Calculated properties

compound	system	functional	remark	vertical level above valence band of 4H-SiC (charge +1 to 0) [eV]	relaxation energy after the vertical transition (charge +1 to 0) [eV]	mass-weighted displacement ΔQ between the charge states (+1/0) [amu^½ Å]
O vacancy near where SiO2 meets the (11-20) face of 4H-SiC	2.0 Å from interface 1 in a-SiO2, coordinated by 2 Si	HSE	one site in one model; one charge is only metastable; this method missed its lab check; includes rebonding	1.09	1.12	3.3